Computed values

r2SCAN+rVV10 gives C28H22Cl2CuN6O2S2 (P-1) an opposite-spin valence band edge below the VBM of 0.53 eV and an opposite-spin conduction band edge above the CBM of 0.99 eV. r2SCAN+U+rVV10 predicts that C8H18Cl3FeN2O6 (C2) has an opposite-spin valence band edge below the VBM of 0.17 eV and an opposite-spin conduction band edge above the CBM of 1.38 eV. r2SCAN+U predicts that Li2AcUF8 (I-4) has an opposite-spin valence band edge below the VBM of 5.70 eV and an opposite-spin conduction band edge above the CBM of 0.18 eV. r2SCAN+U gives TiV3O8 (P1, triclinic) an opposite-spin valence band edge below the VBM of 2.18 eV and an opposite-spin conduction band edge above the CBM of 0.84 eV. r2SCAN+rVV10 gives RbCdRuCl6 (C2) an opposite-spin valence band edge below the VBM of 0.35 eV and an opposite-spin conduction band edge above the CBM of 1.35 eV. r2SCAN gives BaRu(AsO4)2 (P-3, trigonal) an opposite-spin valence band edge below the VBM of 0.59 eV and an opposite-spin conduction band edge above the CBM of 1.99 eV. r2SCAN+U gives BaYPuO6 (P-31c, trigonal) an opposite-spin valence band edge below the VBM of 0.08 eV and an opposite-spin conduction band edge above the CBM of 0.22 eV. r2SCAN+U gives V2OF5 (P1, triclinic) an opposite-spin valence band edge below the VBM of 2.72 eV and an opposite-spin conduction band edge above the CBM of 1.12 eV. r2SCAN gives BiAm3Sn4O14 (R-3m, rhombohedral) an opposite-spin valence band edge below the VBM of 2.27 eV and an opposite-spin conduction band edge above the CBM of 1.08 eV. r2SCAN+U gives MnV5O12 (C2, monoclinic) an opposite-spin valence band edge below the VBM of 2.91 eV and an opposite-spin conduction band edge above the CBM of 0.32 eV. r2SCAN gives Ce2Hf2O5S2 (I4/mmm, tetragonal) an opposite-spin valence band edge below the VBM of 2.04 eV and an opposite-spin conduction band edge above the CBM of 0.17 eV. r2SCAN+U gives Li3MnV(P2O7)2 (P1, triclinic) an opposite-spin valence band edge below the VBM of 1.59 eV and an opposite-spin conduction band edge above the CBM of 1.28 eV.